First-principles data

W3MoSeS5Te2 (Pm) by GW (G₀W₀@PBE) -> calculated band gap 1.1 eV
orthorhombic Mo3WSi8(010) surface (Immm, #71), 3.9 Å thick by DFT (PBE) -> density of states within about 0.2 eV of the Fermi level 1.156 states/eV per atom
cubic Li3NbS4 (P-43m, #215) by DFT (PBEsol) -> formation energy -1.1 eV/atom
rhombohedral MgZnSn2O6 (R3, #146), neutral Sn vacancy (VSn) (site 1 of 2), simulation box of 40 atoms by DFT (PBEsol) -> calculated widest gap near the Fermi level 1.745 eV, calculated gap between filled and empty levels 0.000 eV
trigonal TaWSSe3 (P3m1, #156), P at the S position (PS), 1 out of 4 by DFT (r2SCAN) (remark: doubtful: it includes the strain energy of another functional's geometry) -> substitution energy 2.0 eV
trigonal bismuth(III) iodide (P-31m, #162), 2D form, 2-layer by PBE+D3(BJ) -> mean distance to the nearest neighbour 3.096 Å, height between the outermost atoms 10.60 Å, mean spacing of the layers 6.962 Å
ScAl5N6 (R3), neutral N vacancy (site 2 of 4), 24-atom cell, from the pure elements by rev-vdW-DF2 (remark: doubtful: it includes the strain energy of another functional's geometry) -> formation energy 5.1 eV
SnGeTe4, 2D form by DFT (PBEsol) -> density of states within about 0.4 eV of the Fermi level 0.646 states/eV per atom
orthorhombic zinc silicon nitride (Pna21, #33), Ge at the Si position (GeSi), 1 out of 8 by DFT (PBE) -> lattice constant a 5.310 Å, lattice constant b 6.328 Å, lattice constant c 5.091 Å, mean distance from the doped site to its 4 nearest neighbours 1.864 Å, change in volume per atom 1.324 %
cubic palladium diantimonide (Pa-3, #205) by DFT (PBE) -> lattice constant a 6.562 Å, density 8.224 g/cm³, mean distance to the nearest neighbour 2.717 Å, shortest distance between two atoms 2.717 Å [expt.: a = 6.439 Å (pyrite), density = 8.625 g/cm³ (pyrite, 298 K)]
4H-metallic silver (P63/mmc, #194), In on a lattice site (InAg) (site 1 of 2), 1 out of 36 by DFT (PBE) (remark: doubtful: it includes the strain energy of another functional's geometry) -> substitution energy -0.4 eV
orthorhombic MnFePtNi5 (Pmm2, #25), Cu at the Pt position (CuPt) (next to 4 Mn, 6 Ni and 2 Pt), 1 out of 4 by DFT (PBE) -> density of states within about 0.4 eV of the Fermi level 0.778 states/eV per atom, spin polarisation near the Fermi level -30.13 %, net spin moment of the cell 39.3 μB, largest spin moment on one atom 3.371 μB